DFT results

Crystal; System; Theory; Remark; Reaction energy (each species adsorbed separately) [eV]
dissociation of adsorbed MoP(PF3) into adsorbed Mo(PF3) and P on Mo/N-terminated β-Mo2N(001); -; optB88-vdW//rev-vdW-DF2; this method puts whole depositions too far uphill; 0.14
reaction Sc(MeCp)2* → Sc(cyclo[C(CH2)CHCHCHCH])(MeCp)* + H* on Sc/Si-terminated ScSi(010) (axes c < a < b); -; r²SCAN+rVV10//rev-vdW-DF2; this method puts whole depositions too far uphill; -0.01
the reaction Cu(hfac)2* + H* → Cu(hfac)* + Hhfac* on Al/Cu-terminated θ-CuAl2(101); Hhfac: hexafluoroacetylacetone (enol), hfac: hexafluoroacetylacetonate; optB88-vdW//rev-vdW-DF2; "this method puts whole depositions too far uphill; a bond is so stretched that an adsorbate may be little more than its pieces"; -0.80
the reaction CH3CH2CH2C* → CH3CH2CHC* + H* on Mo/Si-terminated tetragonal MoSi2(110); -; rev-vdW-DF2; not checked against measurements; 0.42